Simulation summary

tetragonal Ta2Rh (space group I4/mcm) / SCAN (remark: doubtful: it includes the strain energy of another functional's geometry) / formation energy per atom: -0.36 eV per atom
SnSi5 (space group Imm2) / r²SCAN / formation energy per atom: 0.07 eV per atom
MgHg2Zn2S5 (space group R3m) / AM05 (remark: doubtful: it includes the strain energy of another functional's geometry) / formation energy per atom: -0.59 eV per atom
ScIn2GaN4 (space group P3m1) / PBEsol / formation energy per atom: -0.53 eV per atom
triclinic Sn5PbSi4Ge2 (space group P1) / PBEsol / formation energy per atom: 0.14 eV per atom
rhombohedral KNO3 (space group R32) / MS-B86bl / formation energy per atom: -0.85 eV per atom; vs expt.: KNO3 (niter, Pnma): formation enthalpy = -117.76 kcal/mol (298 K)
hexagonal CsLuSe2 (space group P63/mmc) / rMS-RPBEl / formation energy per atom: -1.64 eV per atom
TaW2Nb (space group C2/m) / LDA (remark: doubtful: it includes the strain energy of another functional's geometry) / formation energy per atom: -0.05 eV per atom
ZnHg4S4Te (space group I-4) / PBEsol / formation energy per atom: -0.29 eV per atom
Al3NPAs (space group Imm2) / r²SCAN / formation energy per atom: -0.72 eV per atom
tetragonal TiPt8 (space group I4/mmm) / optB88-vdW / formation energy per atom: -0.46 eV per atom
tetragonal VNb3C2N2 (space group P4/mmm) / r²SCAN / formation energy per atom: -0.87 eV per atom
HgMn3S2Te2 (space group Cm) / HSE06 / formation energy per atom: -0.78 eV per atom
BaScSiF (space group P4/nmm) / PBEsol / formation energy per atom: -1.76 eV per atom
orthorhombic TaAu3 (space group Pmmn) / PET-OMat-S (machine-learned potential) / formation energy per atom: -0.04 eV per atom
double perovskite Sr2AlTaO6 / r²SCAN / formation energy per atom: -3.41 eV per atom
tetragonal ZnPbP2 (space group I-42d) / PBEsol / formation energy per atom: 0.02 eV per atom
chalcopyrite BeSiP2 / r²SCAN / formation energy per atom: -0.45 eV per atom
Na2CaSnCl6 (space group R3) / PET-OMAD-S (machine-learned potential) / formation energy per atom: -1.77 eV per atom
ScZrBi (space group P4/nmm) / MACE-MPA-0 (machine-learned potential) / formation energy per atom: -0.49 eV per atom
cubic CdYAuGa (space group F-43m) / r²SCAN / formation energy per atom: -0.57 eV per atom
trigonal Ta2Nb2CN (space group P3m1) / PET-MAD-S 1.6 (machine-learned potential) / formation energy per atom: -0.81 eV per atom
orthorhombic KCaBr3 (space group Cmcm) / HSE06 / formation energy per atom: -2.16 eV per atom
CsAuS3 (space group C2/c) / RPA@r2SCAN / formation energy per atom: -0.62 eV per atom